First-principles data

orthorhombic SbInO3 (Pnma, orthorhombic) / PET-OMAD-S (machine-learned potential) / volume 13.3 Å³/atom
monoclinic Ni6Pt2Co (C2/m, monoclinic) / PBEsol+DMFT / calculated band gap 0.00 eV
monoclinic Zn3NaKO4 (Cm, monoclinic) / DFT-HSE06 / calculated smallest direct gap 2.830 eV
trigonal AlFeMn7Ta3 (P3m1, trigonal) / DFT-r2SCAN / net magnetic moment 0.89 μB/atom
hexagonal NiIrRaSe6 (P-6m2, hexagonal) / PET-MAD-S 1.6 (machine-learned potential) (remark: doubtful: it relaxed to a cell whose proportions differ from the given one's by over 8%; without LO-TO splitting) / highest zone-center phonon frequency 236 cm-1
monoclinic Y2C3N6 (C2/m, monoclinic), +1.2% (001) biaxial strain / DFT-r2SCAN / energy relative to the unstrained cell 1.605 meV/atom / mean in-plane stress, positive in tension 1.999 GPa
tetragonal Ta3B2 (P4/mbm, tetragonal), -1.5% (110) biaxial strain / MACE-MPA-0 (machine-learned potential) / volume 12.4 Å³/atom
orthorhombic HfBa2OS3 (Immm, orthorhombic), biaxially strained by +1% in the (001) plane, cell otherwise fixed / SCAN0 / calculated smallest direct gap 3.551 eV